First-principles data

[r2SCAN ΔSCF on r2SCAN+rVV10 geometries] bare cubic TaN(100), distorted, surface Ta atom (bonded to 5 N; 0.7 Å below the surface's top heavy atom; one of 16 alike) (remark: its lab check passed, but had no case like this; the thin slab distorts; the surface is metastable, as it has a lower form; the slab is probably too thin, so it may be 0.4 eV off; its calibration, in a metal, may not carry over): tantalum 4f7/2 electron binding energy below the Fermi level after calibration against a single experimental peak = 23.85 eV